Simulation summary

compound & symmetry & system & functional & density of states within about 0.2 eV of the Fermi level [states/eV per atom] \\
\hline
Hf2VCN2 & Imm2 & on the lattice of Hf2TiCN2 & HSE06 & 0.374 \\